Calculations on Ba2Nb5O9 (space group P4/mmm) (ε_biax = +2% in the (001) plane) with PBEsol yield a calculated energy band gap of 0.0 eV. Calculations on sodium oxide (Na2O) (space group Pnma) with HSE06 yield a calculated energy band gap of 3.5 eV. Calculations on Mg6SnSiNF (space group F-43m) (uniaxial ε_[111] = -2.4%, ε_⊥ = 0) with revTPSS yield a calculated energy band gap of 0.0 eV. Calculations on CH5NS2 (space group Pc) (at 4 GPa) with r2SCAN+D3(BJ) yield a calculated energy band gap of 1.5 eV. Calculations on La2LuSn2 (space group Immm) (on the lattice of La2ScSn2) with HSE06 yield a calculated energy band gap of 0.0 eV. With HSE06, we obtain for Ca2Ti2SnO8 (space group C2/m) a calculated energy band gap of 4.8 eV. With HSE12, we obtain for Cu2CdSiSe2Te2 (space group C2) (lattice parameters set to Cu2CdSiS2Te2 values) a calculated energy band gap of 1.9 eV. With LDA, we obtain for RuAg2O2F4 (space group C2/m) a calculated energy band gap of 0.5 eV. With rVV10, we obtain for C16H2Br2F10N4 (space group P-1) (under 4 GPa) a calculated energy band gap of 1.5 eV. Calculations on CH4N2Se (space group Pmc21) with B3PW91 yield a calculated energy band gap of 4.4 eV. Calculations on Fe3N8 (space group R-3m) (parallel spin configuration) with HSE06 yield a calculated energy band gap of 0.0 eV. With vdW-DF-cx, we obtain for ordered CdGe0.5Si0.5N2 (space group I-42m) (ε_biax = +3% in the (001) plane) a calculated energy band gap of 0.4 eV. Calculations on Sr2Li2STeF2 (space group P4mm) with HSE06 yield a calculated energy band gap of 3.2 eV. Calculations on AgAu3Bi4O8 (space group Imm2) with HLE17 yield a calculated energy band gap of 2.1 eV. Calculations on BaMgYTaO6 (space group F-43m) (on the lattice of BaMgLaTaO6) with r2SCAN yield a calculated energy band gap of 3.5 eV. With r2SCAN+D3(BJ), we obtain for Cs2HfO3 (space group P21/c) a calculated energy band gap of 3.7 eV.